Zr6HfGeO16 (C2) / DFT-PBE / mean distance from the Hf site to its 4 nearest neighbours: 2.010 Å
Pb2LaNbO6 (Pmm2), ε = -3% along [001], all other strain components zero / PBE0@PBE / theoretical band gap: 3.52 eV
CoNi2Cu (P2/m), uniaxial strain ∥ [010]: -1.6% / EAM (force field) / volume: 11.1 Å³ per atom
LiAgCl2 (P4/mmm) / PBE0@PBE / theoretical band gap: 3.62 eV